[HSE06 on r2SCAN geometries] amorphous In-Ga-Zn oxide (In:Ga:Zn = 10:1:1), In atom (bonded to 6 O at 2.12 to 2.27 Å), defect-free, quenched sample 6 (remark: such values missed their lab check, which had only other elements; a learned potential made the glass): ¹¹⁵In quadrupolar coupling constant C_Q = 192 MHz
[DFT-PBEsol] 4H-SiC(0001), with one H on each top Si atom, band of the antisymmetric Hf-N stretch of N bonded to two C and Hf (mixed with the rock of CH3 bonded to N; symmetric N-C stretch of CH3 bonded to N; 2 modes per cell) at the reacting site after the step Si-H* + Hf(NMe2)4 → Si-Hf(NMe2)3* + HNMe2, 1.0 nm² cell (remark: the product may have lower forms): average length of the bonds undergoing the stretching vibration = 2.016 Å
[r2SCAN+rVV10] BPSG with an atomic ratio B:P:Si = 3:2:14 (modeled as Si28B6P4O75), reaction Si-O + HCl → Si-Cl + H-O of one molecule with one Si-O bond, post-reaction structure for one scissile bond (1.62 Å, chosen for a low TS), attacked Si center bound to 4 O, leaving-group O to 2 Si at 137° to the scissile bond (remark: the glass is a bond-switching model): Bader effective charge of the Si being attacked = 3.19 e, AIM charge on the departing oxygen atom = -1.46 e, Bader charge of the molecule-derived Cl = -0.75 e, AIM charge on the hydrogen atom being transferred = 0.66 e
[BEEF-vdW on rev-vdW-DF2 geometries] clean aluminum (111) surface, ordered monolayer of the phosphonic acid C11H23O3P (R-PO(OH)2 → RPO3H* + ½ H2, R = undec-10-enyl), 4.84 molecules/nm², 1 per cell (remark: this kind of calculation missed its lab check; such changes were mostly too negative; a thicker slab binds a little more weakly): overlayer-induced change in work function ΔW = -1.67 eV
[HSE06 on r2SCAN geometries] amorphous indium gallium zinc oxide with an atomic ratio of In:Ga:Zn = 4:1:1, O atom (bonded to 4 In at 2.06 to 2.23 Å), undefected host, quenched structure no. 6 (remark: such values missed their lab check; a learned potential made the glass): nuclear quadrupole coupling constant C_Q of ¹⁷O = 2.33 MHz
[DFT-r2SCAN] substitutional Ti on the Hf site in the TiN(001)/m-HfO2(010)/TiN(001) MIM stack, O-rich by 7.5 per nm², site in the monoclinic-phase HfO2 film with 7 O bonds, 10.7 Å from the electrode's outermost plane at interface 2, 9.4×10¹³ cm⁻² (remark: one site in one model; not checked against measurements): formation enthalpy at the electrode's Fermi level, hcp titanium and hcp hafnium references = 1.78 eV
[PBEsol on r2SCAN geometries] RuAl (Pm-3m), V migration by the vacancy mechanism, starting from V on Ru's site and a vacancy of Ru, whose lowest pair has V moved to Al's site (remark: not checked against measurements; the host rearranges differently round the pair and the lone vacancy): solute–vacancy binding enthalpy at 0 K (positive when the pair is bound) = 0.57 eV
[LAK on r2SCAN geometries] amorphous indium gallium zinc oxide with an atomic ratio of In:Ga:Zn = 5:1:6, O atom (bonded to 2 In and 2 Zn; 2.77 Å from the defect) at interstitial H (charge +1; as a hydroxyl; nearest metals In at 2.5 Å, In at 2.6 Å, In at 2.7 Å, Ga at 2.7 Å and Zn at 3.0 Å) (remark: such values missed their lab check; a learned potential made the glass; the sign means little, as η is near 1): nuclear quadrupole coupling constant C_Q of ¹⁷O = 2.01 MHz
[harmonic transition-state theory on RPBE//rev-vdW-DF2] the reaction Ta(CH3)3(NH3)Cl2* → Ta(CH3)3(NH2)Cl2* + H* on N-terminated ε-TaN(10-11) (remark: a bond is so stretched that an adsorbate may be little more than its pieces; a pose with a barely broken bond is lower; the barrier may be far too high, as the path may not begin at the reactant's lowest pose; only an estimate, as no saddle converged; further bonds break past the saddle): log10 of the reverse rate constant in s⁻¹ at 300 °C, per site at unit coverages = -3.2
[optB88-vdW//rev-vdW-DF2] CHCHC(C)CHCH adsorbate on the Si termination of HfSi(210) (axis convention b < c < a) (remark: the same calculation in rev-vdW-DF2 missed its lab check): reaction energy of formation from gaseous CH4 and gaseous H2 = 7.03 eV
[DFT-r2SCAN] surface-fluorinated monoclinic ZrO2(-111) (F areal density 18.0 nm⁻²), recoil ejection of ZrF from the surface, ZrF (bridging ligands included) kicked normal to and out of the surface, 3 Zr-O, 3 Zr-F and 1 F-Zr bonds to the surface, Zr lying 2.30 Å below the top atom, 1.33 nm² lateral cell, 0 K: mean length of its Zr-O bonds to the surface before the kick = 2.07 Å, mean length of its Zr-F bonds to the surface before the kick = 2.20 Å, F–Zr internuclear separation for the bond holding it to the surface before the recoil is applied = 2.35 Å, d_Zr–F (intragroup, before kick) = 2.02 Å, pre-recoil total Bader charge of the fragment = 1.99 e, Bader effective charge of the struck zirconium atom before momentum transfer = 2.71 e
[HISS] ordered Hf0.5Zr0.5O2 (Pc, monoclinic), H_i-W_Hf, total magnetic moment 1 μB for q = -2 and 0 μB for q = -3, metastable configuration at q = -3: mass-weighted lattice relaxation ΔQ between the -2 and -3 charge states = 2.48 amu^½ Å, ΔR_max between charge states -2 and -3 = 0.17 Å
[DFT (LDA)] polar orthorhombic (Pca21) Hf0.25Zr0.75O2 with Y on 6.25% of the cation sites and compensating vacancies on 1.56% of the O sites, stress-free, one quasi-random Zr23Hf7Y2O63 cell, uniform polarization reversal with the polar and spacer layers swapping roles (remark: not checked against measurements): polarisation switching barrier = 34.1 meV per formula unit, ΔE between final and initial polarization states, E_final − E_initial, with dopants kept on their original sites = 17.2 meV per formula unit, switched charge density along c divided by two (Ps) = 50.6 μC/cm²
[DFT-r2SCAN] a-InGaZnO4 cooled at a rate of 3 × 10¹² K/s, Ga atom (bonded to 5 O at 1.87 to 2.14 Å), undefected host, quenched structure no. 6 (remark: such values missed their lab check; a learned potential made the glass): ⁷¹Ga NMR quadrupolar coupling parameter C_Q = -17.3 MHz, asymmetry parameter η of the electric field gradient tensor = 0.45
[r2SCAN+rVV10//rev-vdW-DF2] solid Fe(C15H19O)(C5H5) (C15H19O has SMILES c1c[cH-]c(OC2C3CC4CC(C3)CC2C4)c1), molecular crystal, space group P21/c, 4 formula units per primitive cell (remark: the same calculation in rev-vdW-DF2 missed its lab check on differences between like compounds): electronic sublimation energy (no vibrational corrections) = 138.5 kJ mol⁻¹, Δ_subH at 298 K (approximated by static Δ_subE − 2RT) = 133.5 kJ mol⁻¹
[RPBE + harmonic transition-state theory on rescaled r2SCAN geometries and vibrations] orthorhombic IrSi (Pnma, orthorhombic), chlorine hopping between interstitial positions, along [010], where transport is fastest, 1 bar Cl2 atmosphere, treated as an ideal dilute solution without compound formation (remark: not checked against measurements; the small cell strains the interstitial, raising its energy; the small cell strains the saddle, raising its energy): log10 P (permeability in atoms/m/s, T = 100 °C) = -62.3, log10 P (permeability in atoms/m/s, T = 400 °C) = -26.9, log10 P (permeability in atoms/m/s, T = 800 °C) = -10.5
[optB88-vdW//rev-vdW-DF2] Al(CH3)2Cl(a) → Al(CH3)Cl(a) + CH3(a) on Al-terminated Al3Ti(110) with 8.6 adsorbed CH3 per nm², slab cell with a surface area of 1.4 nm² (remark: the same calculation in rev-vdW-DF2 missed its lab check on clean surfaces' barriers; the layer has a lower arrangement that the search missed; the surface itself rearranges; the layer rearranges into a lower form than its reference; the layer is metastable; no saddle, as the path falls straight to the products; a reactant or product has no intact minimum): top of the proposed energy profile, with the gas-phase reactant as the zero of energy = 0.90 eV
[r2SCAN-D4//ωB97X-D3(BJ)] gas-phase oxidative addition CuCp + H2O → CuHCp(OH) (remark: the same calculation in ωB97M-V missed its lab check on activation energies): Δ‡H at 298 K (singlet PES, referenced to separated reactants) = 6.2 kJ mol⁻¹
[DFT-r2SCAN] V segregant at the Σ3 (111)[1-10] STGB in bcc Mo, 1 solute atom per 0.69 nm² (remark: not checked against measurements): surface segregation energy from a substitutional site in bulk Mo, solute left at its as-cleaved site (negative if bound) = 0.21 eV
[ωB97M-V//r2SCAN+rVV10] LaCl3 (10-10), reaction La* + 3 Cl* + 3 HI(g) → La vacancy + LaI3(g) + 3 HCl(g) at a top La atom (originally bonded to 8 Cl), 1.96 nm² slab cell (remark: r2SCAN+rVV10 missed its lab check on which materials etch): energy of the overall reaction per atom removed = 5.56 eV
[HISS] V_O–F complex near the a-ZrO2/a-SiO2 interface, 0.3 Å deep in a-ZrO2, measured from interface 1 (remark: one site in one model; shallow levels aren't counted): energetically favored charge state with the Fermi level at the top of the valence band of amorphous ZrO2 = 1 e, equilibrium defect charge in the n-type limit, EF = EC of amorphous ZrO2 = -1 e
[DFT-r2SCAN] amorphous ternary oxide containing gallium and zinc in a mole ratio of 1 to 5, metal atom (of those within 4 Å) whose 1s level changes most at an O vacancy (charge +2) (remark: such values missed their lab check; a learned potential made the glass; some sites include a lasting rearrangement of the glass): mean absolute ⁶⁷Zn quadrupolar coupling constant C_Q over 25 sites where that atom is Zn = 48.7 MHz, minimum magnitude of the ⁶⁷Zn quadrupolar coupling constant C_Q over 25 sites where that atom is Zn = 17.0 MHz, greatest magnitude of C_Q = e²qQ/h for ⁶⁷Zn among 25 sites where the species is Zn = 63.3 MHz, ⁶⁷Zn C_Q magnitude std. dev. (1σ, 25 Zn sites) = 10.7 MHz, ⁶⁷Zn quadrupole coupling constant magnitude C_Q averaged over the 18 sites where the ⁶⁷Zn bonds to 3 O = 52.2 MHz, ⁶⁷Zn quadrupole coupling constant magnitude C_Q averaged over the 5 sites where the ⁶⁷Zn bonds to 4 O = 30.5 MHz
[DFT (LDA)] HfO2 (polar orthorhombic, No. 29) doped with Sc and Mo on 6.25% and 3.12% of the cation sites respectively, stress-free, single Hf29Sc2MoO64 special quasirandom structure, collective polarization reversal through the Pbcm intermediate with oxygen crossing the cation planes (remark: the same calculation in r2SCAN+rVV10 missed its lab check; real films switch at far lower fields): intrinsic switching field from the maximum slope of the energy path, forward = 18.9 MV/cm, ideal coercive field from the steepest point of the switching energy profile, backward = 18.6 MV/cm
[ωB97M-V with measured sublimation enthalpies] reaction of Ti(C6H6)2 vapor with 18 equiv of H2 gas yielding solid titanium and 12 equiv of CH4 gas (remark: this method missed its lab check): ΔH_298K for the reaction = -12.42 eV